DFT results

According to PBE+D3(BJ), 6H-CdI2 (space group #164) (+1.5% isotropic strain within the (0001) plane) has an energy relative to the unstrained cell of 2.447 meV/atom and a mean in-plane stress, positive in tension of 0.728 GPa.